[r2SCAN] a regular Si-O bond near the interface of amorphous SiO2 on β-Ga2O3(-201), 1.7 Å into the amorphous SiO2 from interface 1, total charge 0, reaction: Si-O + H2 → Si-H + H-O (remark: one path at one site in one model; the bonds that change differ from those named; an end point may not be fully relaxed; not checked against measurements): formation energy of the final state from the neutral site and gas-phase H2 = 0.25 eV